Simulation summary

Within PBEsol, the band of the antisymmetric deformation of CH3 bonded to N (8 modes per cell) at the reacting site after the step O-SiMe3* + SiH(NMe2)3 → O-SiH(NMe2)2* + SiMe3(NMe2) (earlier: SiMe3(NMe2) binds at O-H and loses NMe2 as HNMe2) on α-cristobalite SiO2(101) surface with 4.9 single silanol groups per nm² (supercell cross-section 1.6 nm²) (remark: not checked against measurements; the product may have lower forms) is found to have a per-cell infrared absorption intensity for light polarized normal to the surface of 26 km/mol.